{"compound": "aqueous cleavage of the Si-O bond of Si(OH)2-O in the ring Si(OH)2O(Si(OH)2O) (a cluster model of strained SiO2) by H3PO4", "system": "microsolvated by 3 extra waters, 1 mol/L etchant, associative route", "method": "ωB97M-V/SMD//B3LYP-D4", "remark": "this method missed its lab check; the change with temperature is unreliable", "Δ‡G at 80 °C (greatest increase from the reactants or any preceding local minimum) [kJ/mol]": 32.8, "log10 of the pseudo-first-order Eyring rate constant per bond in s⁻¹ at 80 °C and 1 mol/L etchant": 8.0, "Δ‡G at 160 °C (greatest increase from the reactants or any preceding local minimum) [kJ/mol]": 51.9, "log10 of the pseudo-first-order Eyring rate constant per bond in s⁻¹ at 160 °C and 1 mol/L etchant": 6.7}
{"compound": "one H2 molecule on free-standing monolayer 1H-WSe2 with one Se vacancy in the upper face", "system": "in its physisorption well on the upper side", "method": "r2SCAN+rVV10", "remark": "the molecule can also react with the sheet", "height of its centre of mass above the sheet's mid-plane [Å]": 3.81, "lateral distance of the center of mass from the defect center [angstrom]": 0.06, "acute angle between the molecule's axis and the sheet's normal [degrees]": 13, "Bader charge of the molecule [e]": -0.01, "nearest H–W distance (H in the molecule, W in the sheet) [angstrom]": 3.81, "nearest H–Se distance (H in the molecule, Se in the sheet) [angstrom]": 3.55}
{"compound": "Ta(NH)I* → Ta(NH)* + I* on the N-terminated ε-TaN(101̄1) surface", "method": "harmonic transition-state theory on optB88-vdW//rev-vdW-DF2", "remark": "the same calculation in rev-vdW-DF2 missed its lab check on barriers", "log10 of the forward rate constant in s⁻¹ at 200 °C": 10.0, "log10 of the forward rate constant in s⁻¹ at 300 °C": 10.4, "log10 of the forward rate constant in s⁻¹ at 400 °C": 10.7, "log10 of the backward rate constant in site⁻¹ s⁻¹ at 300 °C and unit coverages": 10.5}
{"compound": "an O vacancy in amorphous In-Ga-Zn oxide (In:Ga:Zn = 3:1:1)", "method": "HISS", "remark": "a learned potential made the glass; not checked against measurements", "standard deviation among sites of the lowest single-hop migration barrier of the vacancy, charge state +2 [eV]": 0.38}
{"compound": "tetragonal (P42/nmc) ZrO2 with Mg on 6.25% of the cation sites and compensating vacancies on 3.12% of the O sites", "system": "clamped to the polar phase's (111) plane at +2% biaxial strain, in its own lowest orientation, one quasi-random Zr30Mg2O62 cell", "method": "r2SCAN+rVV10", "remark": "not checked against measurements; the tetragonal cell is distorted, and is tetragonal only on average", "average high-frequency dielectric constant ε_∞": 4.91}
{"compound": "SiC", "space_group": "P63mc", "system": "4H polytype, in shear on (10-10) along [-12-10], other stresses relaxed", "method": "RPBE", "remark": "the same calculation in r2SCAN missed its lab check", "ideal shear strength (ISS) taken as the first peak in true stress [GPa]": 33.8}
{"compound": "amorphous InGaZnO4 of low density (5.53 g/cm³)", "system": "O atom (neighbours Ga at 1.83 Å (which has 4 O), Ga at 1.88 Å (4 O), Zn at 2.07 Å (5 O); 3.77 Å from the defect) at an O vacancy (charge 0; the missing O was bonded to 1 In, 2 Ga and 1 Zn; nearest metals Zn at 1.5 Å, Ga at 1.7 Å, Ga at 2.3 Å, In at 2.4 Å and Ga at 3.7 Å)", "method": "LAK ΔSCF on r2SCAN geometries", "remark": "not checked against measurements; a learned potential made the glass", "O 1s XPS binding energy shift vs. the mean over O atoms in the defect-free film [eV]": 0.12}
{"compound": "OH-terminated amorphous HfO₂ (6.7 OH nm⁻²)", "system": "reaction O-H* + Ru(tmm)(CO)3 → O-Ru(CO)3(tmm·H)* (Ru(tmm)(CO)3 = tricarbonyl(trimethylenemethane)ruthenium) at a full inhibitor layer of aniline (bound by aniline + OH* → C6H6N* + H2O; 4.2 per nm²), less one molecule per cell,, in-plane cell area 1.19 nm²", "method": "optB88-vdW//r2SCAN+rVV10", "remark": "not checked against measurements; one patch of a glass that a learned potential made", "ΔE_TS (vs. separated reactants) [eV]": 2.32, "transition-state energy relative to the adsorbed state [eV]": 3.02, "inhibitor-induced shift in transition-state energy (inhibited minus uninhibited surface, each at its best site) [eV]": 2.06, "ΔE, separated reactants → adsorbed products [eV]": 1.02}
{"compound": "gaseous WMe5", "system": "name: pentamethyltungsten", "method": "PBE0-D3(BJ)//ωB97X-D3(BJ)", "remark": "not checked against measurements", "ionisation energy (vertical) [eV]": 6.61, "adiabatic ionisation potential (AIP) [eV]": 6.45, "vertical first electron affinity [eV]": 0.02, "adiabatic electron affinity (AEA) [eV]": 0.80, "first VDE of the corresponding monoanion [eV]": 1.58}
{"compound": "solid Ru(C6H5O)(C5H5) (C6H5O has SMILES [O-]C=C1C=CC=C1)", "system": "molecular crystal, space group P212121, 4 formula units per primitive cell, hypothetical packing copied from the Fe analogue", "method": "rev-vdW-DF2", "⟨Ru–C⟩ [angstrom]": 2.187, "closest intermolecular C···H contact [angstrom]": 2.64, "closest intermolecular O···H contact [angstrom]": 2.41, "shortest nonbonded H...H distance between molecules [angstrom]": 2.29, "closest intermolecular Ru···C contact [angstrom]": 4.31}
{"compound": "HBr over fluorinated c-Y₂O₃(111) (bixbyite, 3.1 F_br per nm²)", "system": "non-dissociative adsorption, θ = 0.52 nm⁻²", "method": "r2SCAN+rVV10", "remark": "not checked against measurements; at best metastable, as a reacted form is lower in r2SCAN+rVV10", "energy of adsorption, negative when adsorption is favorable [eV]": -0.46}
{"compound": "cubic BAs", "space_group": "F4̄3m", "system": "point defect Co_{B}, total spin moment of 2 μB in the 0 charge state and 3 μB in the -1 charge state", "method": "HSE06", "remark": "from an extrapolated curve; such barriers missed their lab check, and real ones can be far lower", "classical hole capture barrier at charge -1 from the configuration coordinate diagram [eV]": 0.32}
{"compound": "non-crystalline In–Ga–Zn oxide with [In]:[Ga]:[Zn] = 2:3:1", "system": "Zn atom (neighbours O at 1.93, 1.95, 1.95 and 2.29 Å; H at 1.75 Å; nearest metal Ga at 2.88 Å; 1.75 Å from the defect) at interstitial H (charge 0; as H on metal; nearest metals Zn at 1.8 Å, Ga at 2.2 Å, In at 2.5 Å, Ga at 3.2 Å and Ga at 3.4 Å)", "method": "r2SCAN", "remark": "a learned potential made the glass; the structure isn't a minimum in HSE06; this form is never the stable one in HSE06", "s-channel spin population in the atom's projector augmented-wave sphere [electrons]": -0.008, "on-site p spin magnetisation within the PAW radius [electrons]": 0.002, "local d spin magnetization in the PAW sphere [electrons]": 0.048}
{"compound": "fifth transition state in the aqueous cleavage of the Si-N bond of Si(NH2)2-NH in the ring Si(NH2)2NH(SiH2NH) (a cluster model of silicon nitride) by water (helped by H3PO4)", "system": "3 further explicit waters, etchant at 1 mol/L, associative path; at this point: Si-O breaks", "method": "B3LYP-D4/C-PCM", "internuclear distance of the scissile Si–N bond to the leaving group [angstrom]": 2.024, "imaginary frequency magnitude [cm-1]": 116}
{"compound": "organosilicate glass (SiCOH) with one methyl group to each Si (modelled as Si22C22O33H66)", "system": "reaction Si-O + HF → Si-F + H-O of one molecule with one Si-O bond, at one 1.63 Å bond picked for a low product, with the attacked Si bonded to 3 O and 1 C, and the leaving O to 2 Si at an angle of 135° to the bond", "method": "rev-vdW-DF2 on r2SCAN+rVV10 geometries", "remark": "barely checked against measurements; the glass is a bond-switching model; probably about 0.2 eV too low, to judge by coupled cluster on molecules", "E(TS) − E(free molecule) − E(empty glass) [eV]": 0.69, "barrier height from the molecule's lowest-energy configuration adjacent to the bond [eV]": 0.78}
{"compound": "W", "space_group": "Im3̄m", "system": "point defect Sc_{W}", "method": "LAK + defect scattering theory", "remark": "spin-orbit coupling would change it", "residual resistivity per atomic percent in the dilute limit [μΩ cm per at.%]": 5.85}